Calculated properties

r²SCAN+rVV10 gives CrPHS (R3m) a valence-band hole effective mass within the ab plane of 1.2 mₑ and a m_h* (∥ c) of 2.8 mₑ.
r²SCAN+rVV10 gives Cs3FHI (P21/m) a m_h* along b of 6.1 mₑ.
r2SCAN gives gadolinium pyrogermanate (Gd2Ge2O7) (P-1) a hole mass 18° off the (010) normal of 6.0 mₑ and a m* of holes at 16° from the a-axis of 9.8 mₑ.
r²SCAN+rVV10 predicts that Mg2HgZn2Se5 (I-4m2) has a valence-band hole effective mass within the ab plane of 0.64 mₑ and a m_h* (∥ c) of 10 mₑ.
r²SCAN+rVV10 gives Bi2Ca2Ra2S (I4/mmm) a valence-band hole effective mass within the ab plane of 0.24 mₑ and a m_h* (∥ c) of 1.4 mₑ.
r2SCAN gives ordered K1.5Na0.5CeO3 (C2/m) a m_h* (8° from a*) of 5.2 mₑ, a m_h* along b of 5.4 mₑ and a valence-band hole effective mass at an angle of 8° to c of 19 mₑ.
r²SCAN+rVV10 gives F6H18N4O10S2Te2 (P1) a m*_h (7° off [1−1−1]) of 20 mₑ and a m*_h (14° off [1−11]) of 31 mₑ.
r2SCAN gives Tl2CrO4 (C2/m) a m*_h (11° off [101]) of 1.1 mₑ, a m_h* along b of 2.0 mₑ and a m*_h (2° off [10−1]) of 3.0 mₑ.
r2SCAN gives O2PbPt (Imma) a m_h* (∥ c) of 0.32 mₑ, a m_h* along a of 0.34 mₑ and a m_h* along b of 0.51 mₑ.
r2SCAN predicts that Li3ScSe3 (R-3) has a valence-band hole effective mass within the ab plane of 1.6 mₑ and a m_h* (∥ c) of 0.26 mₑ.
r2SCAN gives M-erbium tantalate a hole effective mass at 17 degrees from the direction perpendicular to the ab plane of 1.2 mₑ, a m* of holes at 17° from the a-axis of 3.1 mₑ and a m_h* along b of 6.7 mₑ.
r²SCAN+rVV10 gives Br6KNb (C2/c) a m* of holes at 10° from the a-axis of 2.3 mₑ, a hole effective mass at 10 degrees from the direction perpendicular to the ab plane of 8.2 mₑ and a m_h* along b of 11 mₑ.
r²SCAN+rVV10 predicts that C2Cl4S2 (P21/c) has a m* of holes at 24° from the a-axis of 17 mₑ, a m*_h (4° off [101]) of 22 mₑ and a m_h* along b of 25 mₑ.
r2SCAN gives β-NaFeO2-type magnesium silicon nitride a m_h* (∥ c) of 0.95 mₑ, a m_h* along b of 2.0 mₑ and a m_h* along a of 3.2 mₑ.
r²SCAN+rVV10 predicts that C12H14O16Zn3 (P-1) has a [110] hole mass of 4.5 mₑ.
r²SCAN+rVV10 gives AgBaP (P-6m2) a valence-band hole effective mass within the ab plane of 0.18 mₑ and a m_h* (∥ c) of 1.1 mₑ.
r2SCAN gives stishovite (silicon dioxide) (P42/mnm) a valence-band hole effective mass within the ab plane of 1.1 mₑ and a m_h* (∥ c) of 1.8 mₑ.
r²SCAN+rVV10 predicts that C13H9IN2O2 (P-1) has a valence-band hole effective mass at an angle of 5° to c of 4.9 mₑ, an effective hole mass along a direction 13 degrees from the crystallographic b axis of 22 mₑ and a m_h* (13° from a*) of 43 mₑ.
r2SCAN gives Cu2O2SeTeY2 (P4mm) a valence-band hole effective mass within the ab plane of 0.44 mₑ and a m_h* (∥ c) of 3.0 mₑ.
r²SCAN+rVV10 gives Bi2PaRb (R-3m) a valence-band hole effective mass within the ab plane of 1.1 mₑ and a m_h* (∥ c) of 7.8 mₑ.
r²SCAN+rVV10 gives C16H8F6O6S2 (P-1) a m_h* along a of 1.1 mₑ.
r2SCAN gives ZrSi2O6 (C2/c) a m_h* (∥ c) of 2.0 mₑ, a m_h* along b of 4.2 mₑ and a m_h* (⊥ bc plane) of 50 mₑ.
r2SCAN predicts that Ca3Cs2F8 (C2/m) has a m_h* along b of 6.8 mₑ, a m* of holes at 9° from the a-axis of 8.3 mₑ and a hole effective mass at 9 degrees from the direction perpendicular to the ab plane of 18 mₑ.
r²SCAN+rVV10 predicts that BeBrI (Ima2) has a m_h* along a of 1.5 mₑ, a m_h* along b of 3.8 mₑ and a m_h* (∥ c) of 7.1 mₑ.
r2SCAN gives Ag3CuS2 (I41/a) a valence-band hole effective mass within the ab plane of 1.2 mₑ and a m_h* (∥ c) of 1.5 mₑ.
r2SCAN predicts that F7La5O4 (C2) has a m_h* along b of 1.5 mₑ, a m_h* (∥ c) of 13 mₑ and a m_h* along a of 36 mₑ.
r²SCAN+rVV10 gives C9H10CuN6O (P-1) a m*_h (23° off [11−1]) of 15 mₑ and an effective hole mass along a direction 8 degrees from the crystallographic b axis of 22 mₑ.
r²SCAN+rVV10 gives C16H11OCl (P1) a m* of holes at 15° from the a-axis of 2.1 mₑ, a m*_h (17° off [110]) of 5.3 mₑ and a hole effective mass at 19 degrees from the direction perpendicular to the ab plane of 7.6 mₑ.
r2SCAN gives KNi2S3 (R-3m) a valence-band hole effective mass within the ab plane of 4.7 mₑ and a m_h* (∥ c) of 8.7 mₑ.
r2SCAN gives NpO3Sc (Pnma) a m_h* (∥ c) of 26 mₑ, a m_h* along b of 29 mₑ and a m_h* along a of 33 mₑ.
r²SCAN+U predicts that F6Rb2W (P-3m1) has a valence-band hole effective mass within the ab plane of 13 mₑ and a m_h* (∥ c) of 26 mₑ.
r²SCAN+rVV10 gives CH4MoN2O4 (P2/c) a m_h* (17° from a*) of 2.9 mₑ, a m_h* along b of 4.5 mₑ and a valence-band hole effective mass at an angle of 17° to c of 9.6 mₑ.